HSE06 gives substitutional Rh on the Co site in a sheet of CoAuF$_6$ (sublattice concentration 1/4) an E$_{vac}$ − E$_{CBM}$ of 6.9 eV.

mBEEF predicts that substitutional In on the Ru site in B2 AlRu [Pm$\bar{3}$m, no. 221] (sublattice concentration 1/16) has a density of states N(E) averaged over approximately E$_F$ ± 0.4 eV of 0.600 states/eV per atom.

LDA predicts that CdPb$_2$S$_3$ [Imm2, no. 44] has a m$_e$* of 0.23 m₀.

PET-MAD-S 1.6 (machine-learned potential) predicts that a PdBaAs(11$\bar{2}$0) slab [P$\bar{6}$m2, no. 187] (4.3 Å thick film) has a specific surface energy of 0.8 J m⁻².